At the r²SCAN with HSE06 band edges level, the V_Ge defect in Cu2CdGeTeS3 (No. 8) shows a no. of unpaired e⁻ (charge +2) of 0.00, a no. of unpaired e⁻ (charge +1) of 1, a no. of unpaired e⁻ (charge 0) of 0.00 and a no. of unpaired e⁻ (charge -2) of 0.00. According to r²SCAN with HSE06 band edges, the V_Sb defect in AgCu2SbS4 (No. 121) (remark: further charges may be stable) has a no. of unpaired e⁻ (charge +1) of 0.00 and a no. of unpaired e⁻ (charge 0) of 1. According to r²SCAN with HSE06 band edges, the Zr_Y defect in YAgSe2 (No. 19) has a no. of unpaired e⁻ (charge +1) of 0.00, a no. of unpaired e⁻ (charge 0) of 1 and a no. of unpaired e⁻ (charge -1) of 2. At the r²SCAN+rVV10 with HSE06 band edges level, the Cr_Ti defect in ilmenite-type TiSnO3 (No. 148) (remark: further charges may be stable) shows a no. of unpaired e⁻ (charge -1) of 3. At the r²SCAN with HSE06 band edges level, the Sb_Ge defect in Cu2CdGeSe2S2 (No. 5) shows a no. of unpaired e⁻ (charge +1) of 0.00, a no. of unpaired e⁻ (charge 0) of 1 and a no. of unpaired e⁻ (charge -1) of 0.00. According to r²SCAN with HSE06 band edges, the V_P defect in Ca4AsPO (No. 107) (remark: further charges may be stable) has a no. of unpaired e⁻ (charge +3) of 0.00, a no. of unpaired e⁻ (charge +2) of 1 and a no. of unpaired e⁻ (charge +1) of 0.00. At the r²SCAN with HSE06 band edges level, Mg on Al's site in ZnInAlO4 (Cmcm) (remark: further charges may be stable) shows a no. of unpaired e⁻ (charge 0) of 1 and a no. of unpaired e⁻ (charge -1) of 0.00. At the r²SCAN with HSE06 band edges level, the Cr_Si defect in BaSiF6 (No. 166) (remark: Its formation energy is below zero at every Fermi level, so either the crystal takes up this defect in bulk, or a competing phase that would limit it isn't listed) shows a no. of unpaired e⁻ (charge +1) of 1, a no. of unpaired e⁻ (charge 0) of 2, a no. of unpaired e⁻ (charge -1) of 3 and a no. of unpaired e⁻ (charge -2) of 4.